Calculated properties

SOGGA gives a neutral molybdenum-site vacancy in CsFeMo2O8 (P-3m1) (36-atom cell) (remark: not the ground state) a net spin magnetic moment per cell of 11 μ_B and a maximum site-projected spin moment of 3.883 μ_B.

AM05 gives substitutional bismuth on the germanium site in thortveitite-type indium germanate (1 in 6) a net spin magnetic moment per cell of 0.925 μ_B and a maximum site-projected spin moment of 0.195 μ_B.

OFR2 gives substitutional bismuth on the silicon site in calcium silicon nitride (I-42d) (1 in 16) a net spin magnetic moment per cell of 0.999 μ_B and a maximum site-projected spin moment of 0.145 μ_B.

r2SCAN gives a neutral As vacancy (site 4 of 4) in Al5As4Sb (Cm) (50-atom cell) a net spin magnetic moment per cell of 1 μ_B and a maximum site-projected spin moment of 0.132 μ_B.

r²SCAN+rVV10 gives substitutional selenium on the aluminum site in aluminum oxide (Pbcn) (1 in 16) a net spin magnetic moment per cell of 1 μ_B and a maximum site-projected spin moment of 0.307 μ_B.

r2SCAN predicts that Cr substituting for Hf in HfSe3 (P21/m) (1 in 8) has a net spin magnetic moment per cell of 2 μ_B and a maximum site-projected spin moment of 2.762 μ_B.

optB88-vdW predicts that substitutional cobalt on the zinc site (site 1 of 2) in Zn3Ta2O8 (C2/c) (1 in 6) has a net spin magnetic moment per cell of 3 μ_B and a maximum site-projected spin moment of 2.517 μ_B.

rVV10 gives substitutional rhodium on the tungsten site in tetragonal tungsten(VI) oxide (P4/ncc) (25% Rh) (remark: doubtful: the moment doesn't fit the electron count, so bands are partly filled on this k-mesh) a net spin magnetic moment per cell of 2.05 μ_B and a maximum site-projected spin moment of 0.813 μ_B.

r²SCAN+D4 predicts that substitutional chlorine on the sulfur site (site 2 of 4) in SrB2S4 (Cc) (1 in 24) has a net spin magnetic moment per cell of 1 μ_B and a maximum site-projected spin moment of 0.266 μ_B.

PBEsol predicts that substitutional strontium on the magnesium site in Ba2MgIrO6 (Fm-3m) (1 in 4) (remark: not the ground state; doubtful: the cells may be in different spin or electronic states, so their differences needn't come from the stated change) has a net spin magnetic moment per cell of 0.001 μ_B.

r2SCAN gives substitutional cadmium on the aluminum site in δ-lithium aluminum oxide (1 in 10) a net spin magnetic moment per cell of 1 μ_B and a maximum site-projected spin moment of 0.223 μ_B.

AM05 gives Re substituting for Zn in ZnTe (F-43m) (1 in 16) a net spin magnetic moment per cell of 0.997 μ_B and a maximum site-projected spin moment of 0.584 μ_B.

AM05 gives substitutional rhenium on the cadmium site in stannite-type Cu2CdGeTe4 (1 in 4) (remark: doubtful) a net spin magnetic moment per cell of 0.448 μ_B and a maximum site-projected spin moment of 0.228 μ_B.

r²SCAN+D3(BJ) predicts that substitutional vanadium on the hafnium site (site 1 of 2) in ordered Hf0.8Zr0.2S2 (P-3m1) (1 in 12) has a net spin magnetic moment per cell of 1 μ_B and a maximum site-projected spin moment of 1.197 μ_B.

PBEsol gives substitutional manganese on the sodium site in juangodoyite Na2CuC2O6 (1 in 8) a net spin magnetic moment per cell of 8 μ_B and a maximum site-projected spin moment of 4.302 μ_B.

optB88-vdW gives substitutional tin on the niobium site (site 2 of 2) in Nb2MoO8 (P1) (1 in 6) (remark: doubtful) a net spin magnetic moment per cell of 0.103 μ_B and a maximum site-projected spin moment of 0.019 μ_B.